Calculated properties

Task: estimate the rev-vdW-DF2 result for an ordered monolayer of the amine C8H19N (R-NH2 → RNH2*, R = octyl) on clean β-Mo2N (001) surface (molecules packed at 5.54 per nm², 1 to a cell) (remark: not checked against measurements; r2SCAN+rVV10's magnetism here may be an artefact).
Answer: surface work function prior to functionalisation 4.14 eV

Task: estimate the optB88-vdW on rev-vdW-DF2 geometries result for an ordered monolayer of the carboxylic acid C9H18O2 (R-COOH → RCOO* + ½ H2, R = octyl) on pristine (110) face of RuAl (molecules packed at 5.32 per nm², 2 to a cell) (remark: not checked against measurements; r2SCAN+rVV10's magnetism here may be an artefact; noisy by about 0.05 eV).
Answer: surface work function prior to functionalisation 4.91 eV

Q: What does optB88-vdW on rev-vdW-DF2 geometries give for an ordered monolayer of the thiol C6HF5S (R-SH → RS* + ½ H2, R = pentafluorophenyl) on pristine (100) face of TiN (molecules packed at 3.74 per nm², 2 to a cell) (remark: not checked against measurements; noisy by about 0.05 eV)?
A: The surface work function prior to functionalisation is 3.20 eV.

Task: estimate the optB88-vdW on rev-vdW-DF2 geometries result for an ordered monolayer of the amine C4H11N (R-NH2 → RNH2*, R = butyl) on clean Cu(110) (molecules packed at 4.46 per nm², 2 to a cell) (remark: not checked against measurements; noisy by about 0.05 eV).
Answer: surface work function prior to functionalisation 4.74 eV

Q: What does r²SCAN+rVV10 on rev-vdW-DF2 geometries give for an ordered monolayer of the thiol C10H5F17S (R-SH → RS* + ½ H2, R = 1H,1H,2H,2H-perfluorodecyl) on clean θ-TaN(0001) (Ta-terminated) (molecules packed at 3.36 per nm², 1 to a cell) (remark: not checked against measurements)?
A: The surface work function prior to functionalisation is 5.25 eV.

Q: What does r²SCAN+rVV10 on rev-vdW-DF2 geometries give for an ordered monolayer of the carboxylic acid C11H5F17O2 (R-COOH → RCOO* + ½ H2, R = 1H,1H,2H,2H-perfluorodecyl) on bare WC(0001), ending in W (molecules packed at 2.28 per nm², 1 to a cell) (remark: not checked against measurements)?
A: The surface work function prior to functionalisation is 5.15 eV.

Task: estimate the r²SCAN+rVV10 on rev-vdW-DF2 geometries result for an ordered monolayer of the phosphonic acid C6H7O3P (R-PO(OH)2 → RPO3H* + ½ H2, R = phenyl) on clean Ir(111) (molecules packed at 4.49 per nm², 2 to a cell) (remark: not checked against measurements).
Answer: surface work function prior to functionalisation 5.64 eV

Task: estimate the r²SCAN+rVV10 on rev-vdW-DF2 geometries result for an ordered monolayer of the phosphonic acid C12H27O3P (R-PO(OH)2 → RPO3H* + ½ H2, R = dodecyl) on clean Al(111) (molecules packed at 4.15 per nm², 2 to a cell) (remark: not checked against measurements).
Answer: surface work function prior to functionalisation 4.15 eV